According to r²SCAN+rVV10 shifted to the HSE06 gap, LiCeTeSe (R3m) has a computed absorption onset energy minus bandgap of 0.25 eV, a direct absorption edge (α = 10 μm⁻¹) of 3.77 eV, a 589 nm absorption coefficient due to k-conserving transitions of 0.00 per μm and an ideal solar cell efficiency for a 0.5 μm thick absorber with direct absorption only of 10.0 %.

According to r²SCAN+rVV10, C$_{4}$H$_{7}$NO$_{6}$ (P2$_{1}$/c) has a hull distance of 100 meV atom⁻¹, a cohesive energy of 4.68 eV atom⁻¹ and a mass density of 1.79 g/cm3.

According to r²SCAN, ScHfAl (P6$_{3}$/mmc) has a magnetization M of 0.00 Bohr magnetons per atom.

According to r²SCAN, CrOSe (C2/m) has an average QTAIM charge of Cr of 1.62 e, an average QTAIM charge of O of -1.25 e and an average QTAIM charge of Se of -0.37 e.

At the r²SCAN+rVV10 level, RbSm$_{2}$CuSe$_{4}$ (Cmcm) shows a second-order elastic constant C$_{44}$ of 20.1 GPa, a second-order elastic constant C$_{55}$ of 26.6 GPa and a second-order elastic constant C$_{66}$ of 40.8 GPa.

At the r²SCAN with spin–orbit coupling level, BaYSi4N7 (P63mc) shows a valence-band spin splitting of 0.00 meV and a conduction band spin-splitting energy of 0.00 meV.

According to r²SCAN, Ba$_{3}$MgPtO$_{6}$ (R-3c) has a second-order elastic constant C$_{11}$ of 186 GPa, a second-order elastic constant C$_{12}$ of 82.4 GPa, a second-order elastic constant C$_{13}$ of 56.2 GPa, a second-order elastic constant C$_{33}$ of 221 GPa, a second-order elastic constant C$_{44}$ of 42.1 GPa and a second-order elastic constant C$_{14}$ of 3.5 GPa.

According to r²SCAN, Na$_{2}$AgZnF$_{8}$ (P-1) has an electron effective mass along [001] of 28 m₀.